Computed values

H₆LiSrTi (F4̄3m), uniaxial [111] strain of -2% by AM05 => maximum site-projected spin moment 0.779 Bohr magnetons
AlHg₂MnO₅ (Ima2) by PBE+U => maximum site-projected spin moment 4.000 Bohr magnetons